Computed values

With r²SCAN+U, we obtain for inverse spinel NiGa2O4 (P4122, tetragonal) a NN Ga–O separation of 1.86 Å and a NN Ni–O separation of 2.04 Å.
Calculations on Ce2Mo2C3 (C2/m, monoclinic) with r2SCAN meta-GGA yield a NN Mo–C separation of 2.04 Å and a NN Ce–C separation of 2.46 Å.
With r2SCAN meta-GGA, we obtain for Mg3Sn2O7 (Cmc21, orthorhombic) a NN Mg–O separation of 2.00 Å and a NN Sn–O separation of 2.04 Å.
With r2SCAN meta-GGA, we obtain for KNa2BN2 (I4/mmm, tetragonal) a NN B–N separation of 1.34 Å, a NN Na–N separation of 2.43 Å and a NN K–B separation of 2.97 Å.
With r2SCAN meta-GGA, we obtain for epsilon-Fe2N-type W2C a NN W–C separation of 2.10 Å.
With r2SCAN meta-GGA, we obtain for Sr2Fe3O3Se2 (Pbam, orthorhombic) a NN Fe–O separation of 1.98 Å, a NN Sr–O separation of 2.61 Å and a NN Fe–Se separation of 2.71 Å.
With r²SCAN+U, we obtain for 6H-perovskite Ba3CoSb2O9 a NN Sb–O separation of 1.93 Å, a NN Co–O separation of 2.11 Å and a NN Ba–O separation of 2.93 Å.
Calculations on AgVF5 (C2/c, monoclinic) with r²SCAN+U yield a NN V–F separation of 1.77 Å and a NN Ag–F separation of 2.40 Å.
With r2SCAN meta-GGA, we obtain for aphthitalite (K3Na(SO4)2) a NN S–O separation of 1.46 Å, a NN Na–O separation of 2.36 Å and a NN K–O separation of 2.60 Å.
With r²SCAN+rVV10, we obtain for MnScInSe3 (Cmcm) a NN Mn–Se separation of 2.45 Å, a NN Sc–Se separation of 2.73 Å and a NN In–Se separation of 3.20 Å.
Calculations on InO(OH) (Pmn21) with r2SCAN meta-GGA yield a NN O–H separation of 1.02 Å and a NN In–O separation of 2.13 Å.
Calculations on Ag2GeO3 (Cmc21, orthorhombic) with r2SCAN meta-GGA yield a NN Ge–O separation of 1.73 Å and a NN Ag–O separation of 2.28 Å.
With r²SCAN+rVV10, we obtain for Lu(OH)2Cl (P21/m, monoclinic) a NN O–H separation of 0.97 Å, a NN Lu–O separation of 2.28 Å and a NN H–Cl separation of 2.45 Å.
With r2SCAN meta-GGA, we obtain for SbO(SO4) (P-1, triclinic) a NN S–O separation of 1.45 Å and a NN Sb–O separation of 1.86 Å.
With r2SCAN meta-GGA, we obtain for Ba2Cu2ZrS5 (C2/m) a NN Cu–S separation of 2.30 Å, a NN Zr–S separation of 2.58 Å and a NN Ba–S separation of 3.05 Å.
With r²SCAN+rVV10, we obtain for CsPrZnTe3 (Cmcm, orthorhombic) a NN Zn–Te separation of 2.65 Å, a NN Pr–Te separation of 3.15 Å and a NN Cs–Te separation of 3.80 Å.